Calculated properties

Compound	System	Theory	Remark	Result
non-crystalline In–Ga–Zn oxide with [In]:[Ga]:[Zn] = 1:3:2	O atom (bonded to 2 In and 1 Ga; 3.99 Å from the defect) at interstitial H (charge -1; as H on metal; nearest metals In at 1.9 Å, Ga at 1.9 Å, Zn at 2.0 Å, Ga at 3.1 Å and Ga at 3.3 Å)	LAK on r2SCAN geometries	such values missed their lab check; a learned potential made the glass; usually not the lowest form at this charge	NQCC C_Q for ¹⁷O 5.37 MHz
non-crystalline In–Ga–Zn oxide with [In]:[Ga]:[Zn] = 10:1:1	O atom (bonded to 3 In; 3.57 Å from the defect) at interstitial H (charge -1; as H on metal; nearest metals In at 1.8 Å, In at 2.8 Å, Zn at 2.9 Å, Ga at 3.2 Å and In at 3.2 Å)	LAK on r2SCAN geometries	such values missed their lab check; a learned potential made the glass; usually not the lowest form at this charge; includes a lasting rearrangement of the glass; the sign means little, as η is near 1	NQCC C_Q for ¹⁷O -4.35 MHz
amorphous indium gallium oxide with an atomic In:Ga ratio of 1:1	O atom (bonded to 2 In and 1 Ga; to 3 In and 1 Ga without the defect; 2.53 Å from the defect) at an O vacancy holding one H (charge +1; as H on metal; the missing O was bonded to 3 In and 1 Ga; nearest metals In at 2.5 Å, In at 2.5 Å, In at 2.7 Å, Ga at 2.7 Å and In at 3.0 Å)	HSE06 on r2SCAN geometries	such values missed their lab check; a learned potential made the glass; includes a lasting rearrangement of the glass	NQCC C_Q for ¹⁷O 3.73 MHz
amorphous indium gallium oxide with an atomic In:Ga ratio of 1:2	O atom (neighbours Ga at 1.94 Å (which has 5 O), In at 2.20 Å (6 O), In at 2.22 Å (5 O), In at 2.46 Å (5 O); 1.55 Å from the defect) at an O vacancy (charge 0; the missing O was bonded to 2 In and 1 Ga; nearest metals Ga at 1.6 Å, In at 1.7 Å, In at 2.7 Å, In at 2.9 Å and Ga at 3.4 Å)	LAK on r2SCAN geometries	such values missed their lab check; a learned potential made the glass	NQCC C_Q for ¹⁷O -2.03 MHz; EFG tensor asymmetry 0.21